Calculated properties

According to DFT-r2SCAN, iron aluminum carbide (Fe₄Al₂C) (No. 141) has a n(Fe 3d) per atom summed over filled states of 6.8, an EF-referenced center of mass of the occupied Fe 3d partial DOS of -2.60 eV, a n(Al 3p) per atom summed over filled states of 2.5, an EF-referenced center of mass of the occupied Al 3p partial DOS of -4.02 eV, a n(C 2p) per atom summed over filled states of 3.5 and an EF-referenced center of mass of the occupied C 2p partial DOS of -5.41 eV. At the r²SCAN+rVV10 level, C14H19NO3 (Cc) shows a n(C 2p) per atom summed over filled states of 2.8, a DOS-weighted average of E − E_VBM over occupied C 2p states of -5.02 eV, a n(H 1s) per atom summed over filled states of 0.7, a DOS-weighted average of E − E_VBM over occupied H 1s states of -5.43 eV, a n(O 2p) per atom summed over filled states of 4.5 and a DOS-weighted average of E − E_VBM over occupied O 2p states of -4.26 eV. According to DFT-r2SCAN, Sc4GeSbSe2 (P2/m) has a n(Sc 3d) per atom summed over filled states of 1.8, an EF-referenced center of mass of the occupied Sc 3d partial DOS of -2.84 eV, a n(Ge 4s) per atom summed over filled states of 1.5, an EF-referenced center of mass of the occupied Ge 4s partial DOS of -8.62 eV, a n(Ge 4p) per atom summed over filled states of 3.4 and an EF-referenced center of mass of the occupied Ge 4p partial DOS of -2.14 eV. According to DFT-r2SCAN, scandium nickel germanide (ScNi₃Ge₂) (No. 191) has a n(Sc 3d) per atom summed over filled states of 1.9, an EF-referenced center of mass of the occupied Sc 3d partial DOS of -2.18 eV, a n(Ni 3d) per atom summed over filled states of 8.9, an EF-referenced center of mass of the occupied Ni 3d partial DOS of -2.39 eV, a n(Ge 4s) per atom summed over filled states of 1.4 and an EF-referenced center of mass of the occupied Ge 4s partial DOS of -9.84 eV. At the DFT-r2SCAN level, silver fluoride (AgF) (No. 193) shows a n(Ag 4d) per atom summed over filled states of 9.8, a DOS-weighted average of E − E_VBM over occupied Ag 4d states of -1.97 eV, a n(F 2p) per atom summed over filled states of 5.7 and a DOS-weighted average of E − E_VBM over occupied F 2p states of -3.72 eV. According to DFT-r2SCAN, La2Pt3Cu (Fmmm) has a n(Cu 3d) per atom summed over filled states of 9.7 and an EF-referenced center of mass of the occupied Cu 3d partial DOS of -2.90 eV. According to r²SCAN+U, rubidium indium neptunium chloride (RbInNpCl₆) (No. 102) has a n(Np 5f) per atom summed over filled states of 3.8, a DOS-weighted average of E − E_VBM over occupied Np 5f states of -1.44 eV, a n(Cl 3p) per atom summed over filled states of 5.4 and a DOS-weighted average of E − E_VBM over occupied Cl 3p states of -2.23 eV. At the r²SCAN+rVV10 level, La4GaNTe (Cmcm) shows a n(Ga 4p) per atom summed over filled states of 2.3, an EF-referenced center of mass of the occupied Ga 4p partial DOS of -1.18 eV, a n(N 2p) per atom summed over filled states of 3.8, an EF-referenced center of mass of the occupied N 2p partial DOS of -3.24 eV, a n(Te 5s) per atom summed over filled states of 1.6 and an EF-referenced center of mass of the occupied Te 5s partial DOS of -12.24 eV. At the r²SCAN+rVV10 level, MgAl₂Te₂Se₂ (No. 5) shows a n(Al 3p) per atom summed over filled states of 1.8, a n(Te 5s) per atom summed over filled states of 1.7, a DOS-weighted average of E − E_VBM over occupied Te 5s states of -10.48 eV, a n(Te 5p) per atom summed over filled states of 4.6, a DOS-weighted average of E − E_VBM over occupied Te 5p states of -1.78 eV and a n(Se 4p) per atom summed over filled states of 4.8. According to r²SCAN+rVV10, La8Sb5Se (I-4) has a n(La 5d) per atom summed over filled states of 2.2, an EF-referenced center of mass of the occupied La 5d partial DOS of -2.06 eV, a n(La 4f) per atom summed over filled states of 0.2, an EF-referenced center of mass of the occupied La 4f partial DOS of -1.69 eV, a n(Sb 5s) per atom summed over filled states of 1.5 and an EF-referenced center of mass of the occupied Sb 5s partial DOS of -9.26 eV. At the DFT-r2SCAN level, HfPt4Al3 (R-3m) shows a n(Hf 5d) per atom summed over filled states of 2.9, an EF-referenced center of mass of the occupied Hf 5d partial DOS of -3.11 eV, a n(Pt 5d) per atom summed over filled states of 9.0, an EF-referenced center of mass of the occupied Pt 5d partial DOS of -4.48 eV, a n(Al 3p) per atom summed over filled states of 2.3 and an EF-referenced center of mass of the occupied Al 3p partial DOS of -4.95 eV. According to DFT-r2SCAN, LaTa4Ge2 (Cmmm) has a n(Ge 4s) per atom summed over filled states of 1.3, an EF-referenced center of mass of the occupied Ge 4s partial DOS of -9.01 eV, a n(Ge 4p) per atom summed over filled states of 3.0 and an EF-referenced center of mass of the occupied Ge 4p partial DOS of -2.94 eV. At the DFT-r2SCAN level, the La-Ir-In compound LaIrIn (No. 12) shows a n(La 5d) per atom summed over filled states of 2.1, an EF-referenced center of mass of the occupied La 5d partial DOS of -2.62 eV, a n(La 4f) per atom summed over filled states of 0.2, an EF-referenced center of mass of the occupied La 4f partial DOS of -1.80 eV, a n(Ir 5d) per atom summed over filled states of 8.0 and an EF-referenced center of mass of the occupied Ir 5d partial DOS of -2.53 eV. At the DFT-r2SCAN level, VB3 (R-3m) shows a n(V 3d) per atom summed over filled states of 3.9, an EF-referenced center of mass of the occupied V 3d partial DOS of -2.71 eV, a n(B 2p) per atom summed over filled states of 2.5 and an EF-referenced center of mass of the occupied B 2p partial DOS of -5.65 eV. According to DFT-r2SCAN, La2YGa (Cmcm) has a n(La 5d) per atom summed over filled states of 2.3, an EF-referenced center of mass of the occupied La 5d partial DOS of -1.07 eV, a n(La 4f) per atom summed over filled states of 0.1, an EF-referenced center of mass of the occupied La 4f partial DOS of -0.63 eV, a n(Y 4d) per atom summed over filled states of 1.8 and an EF-referenced center of mass of the occupied Y 4d partial DOS of -0.88 eV. At the DFT-r2SCAN level, the Pd-Cu-In compound Pd₆CuIn₃ (No. 11) shows a n(In 5p) per atom summed over filled states of 2.0 and an EF-referenced center of mass of the occupied In 5p partial DOS of -3.85 eV. At the r²SCAN+U level, yttrium neptunium oxide (Y₂NpO₆) (No. 136) shows a n(O 2p) per atom summed over filled states of 4.7 and a DOS-weighted average of E − E_VBM over occupied O 2p states of -1.84 eV. According to r²SCAN+rVV10, thallium manganese protactinium telluride (Tl₃Mn₂PaTe₆) (No. 12) has a n(Pa 5f) per atom summed over filled states of 1.7, a DOS-weighted average of E − E_VBM over occupied Pa 5f states of -1.13 eV, a n(Te 5s) per atom summed over filled states of 1.7, a DOS-weighted average of E − E_VBM over occupied Te 5s states of -10.81 eV, a n(Te 5p) per atom summed over filled states of 4.5 and a DOS-weighted average of E − E_VBM over occupied Te 5p states of -2.33 eV. At the DFT-r2SCAN level, Cs2RaP2O6 (R-3m) shows a n(Cs 5p) per atom summed over filled states of 6.0, a DOS-weighted average of E − E_VBM over occupied Cs 5p states of -7.21 eV, a n(P 3p) per atom summed over filled states of 1.5, a DOS-weighted average of E − E_VBM over occupied P 3p states of -5.02 eV, a n(O 2p) per atom summed over filled states of 5.2 and a DOS-weighted average of E − E_VBM over occupied O 2p states of -2.64 eV. At the r²SCAN+rVV10 level, C15H18N4 (P-1) shows a n(C 2p) per atom summed over filled states of 2.9, a DOS-weighted average of E − E_VBM over occupied C 2p states of -4.44 eV, a n(H 1s) per atom summed over filled states of 0.7, a DOS-weighted average of E − E_VBM over occupied H 1s states of -4.68 eV, a n(N 2p) per atom summed over filled states of 3.2 and a DOS-weighted average of E − E_VBM over occupied N 2p states of -4.56 eV. According to DFT-r2SCAN, niobium iron bismuth antimonide (Nb₂Fe₂BiSb) (No. 6) has a n(Nb 4d) per atom summed over filled states of 4.3, a DOS-weighted average of E − E_VBM over occupied Nb 4d states of -2.14 eV, a n(Fe 3d) per atom summed over filled states of 7.1, a DOS-weighted average of E − E_VBM over occupied Fe 3d states of -1.29 eV, a n(Bi 6s) per atom summed over filled states of 1.5 and a DOS-weighted average of E − E_VBM over occupied Bi 6s states of -11.76 eV. At the r²SCAN+rVV10 level, Sr2GaBiAs (P21/m) shows a n(Ga 4s) per atom summed over filled states of 1.3, an EF-referenced center of mass of the occupied Ga 4s partial DOS of -6.85 eV, a n(Ga 4p) per atom summed over filled states of 2.4, a n(Bi 6s) per atom summed over filled states of 1.7, an EF-referenced center of mass of the occupied Bi 6s partial DOS of -11.20 eV and a n(Bi 6p) per atom summed over filled states of 3.9. According to DFT-r2SCAN, Sr2OsO5 (Pnma) has a n(Os 5d) per atom summed over filled states of 5.1, a DOS-weighted average of E − E_VBM over occupied Os 5d states of -5.45 eV, a n(O 2p) per atom summed over filled states of 5.0 and a DOS-weighted average of E − E_VBM over occupied O 2p states of -3.64 eV. At the r²SCAN+rVV10 level, GaCl4 (C2/m) shows a n(Ga 4s) per atom summed over filled states of 0.9, a DOS-weighted average of E − E_VBM over occupied Ga 4s states of -8.44 eV, a n(Ga 4p) per atom summed over filled states of 1.5, a n(Cl 3p) per atom summed over filled states of 5.2 and a DOS-weighted average of E − E_VBM over occupied Cl 3p states of -2.52 eV. According to DFT-r2SCAN, the Th-Pb compound ThPb₃ (No. 221) has a n(Th 6d) per atom summed over filled states of 2.7, an EF-referenced center of mass of the occupied Th 6d partial DOS of -2.79 eV, a n(Th 5f) per atom summed over filled states of 0.6, an EF-referenced center of mass of the occupied Th 5f partial DOS of -1.00 eV, a n(Pb 6s) per atom summed over filled states of 1.6 and an EF-referenced center of mass of the occupied Pb 6s partial DOS of -8.60 eV. At the r²SCAN+rVV10 level, barium scandium telluride (BaScTe₃) (No. 12) shows a n(Ba 5p) per atom summed over filled states of 6.0, a DOS-weighted average of E − E_VBM over occupied Ba 5p states of -13.19 eV, a n(Sc 3d) per atom summed over filled states of 1.7, a DOS-weighted average of E − E_VBM over occupied Sc 3d states of -1.91 eV, a n(Te 5s) per atom summed over filled states of 1.8 and a DOS-weighted average of E − E_VBM over occupied Te 5s states of -10.27 eV. According to r²SCAN+U, calcium manganese vanadium oxide (Ca₂MnVO₆) (No. 2) has a n(Mn 3d) per atom summed over filled states of 4.9, an EF-referenced center of mass of the occupied Mn 3d partial DOS of -4.22 eV, a n(V 3d) per atom summed over filled states of 2.8, an EF-referenced center of mass of the occupied V 3d partial DOS of -4.98 eV, a n(O 2p) per atom summed over filled states of 5.1 and an EF-referenced center of mass of the occupied O 2p partial DOS of -3.62 eV. According to DFT-r2SCAN, Sc3CoC4 (Immm) has a n(Sc 3d) per atom summed over filled states of 1.8, an EF-referenced center of mass of the occupied Sc 3d partial DOS of -2.99 eV, a n(Co 3d) per atom summed over filled states of 7.7, an EF-referenced center of mass of the occupied Co 3d partial DOS of -2.04 eV, a n(C 2p) per atom summed over filled states of 3.3 and an EF-referenced center of mass of the occupied C 2p partial DOS of -4.39 eV. At the DFT-r2SCAN level, LaMg2In (P4/mmm) shows a n(In 5p) per atom summed over filled states of 2.8 and an EF-referenced center of mass of the occupied In 5p partial DOS of -1.48 eV. At the DFT-r2SCAN level, Ta3FeRu2 (P4/mmm) shows a n(Ta 5d) per atom summed over filled states of 3.9, an EF-referenced center of mass of the occupied Ta 5d partial DOS of -3.35 eV, a n(Fe 3d) per atom summed over filled states of 6.8, an EF-referenced center of mass of the occupied Fe 3d partial DOS of -2.42 eV, a n(Ru 4d) per atom summed over filled states of 7.3 and an EF-referenced center of mass of the occupied Ru 4d partial DOS of -3.71 eV. At the r²SCAN+rVV10 level, C₂₀H₂₀AgF₆N₄Sb (No. 82) shows a n(F 2p) per atom summed over filled states of 5.6 and a DOS-weighted average of E − E_VBM over occupied F 2p states of -4.93 eV. According to DFT-r2SCAN, ScGe2TaO8 (I-4m2) has a n(Sc 3d) per atom summed over filled states of 1.1, a DOS-weighted average of E − E_VBM over occupied Sc 3d states of -2.53 eV, a n(Ge 4s) per atom summed over filled states of 0.5, a DOS-weighted average of E − E_VBM over occupied Ge 4s states of -6.87 eV, a n(Ge 4p) per atom summed over filled states of 0.9 and a DOS-weighted average of E − E_VBM over occupied Ge 4p states of -3.91 eV.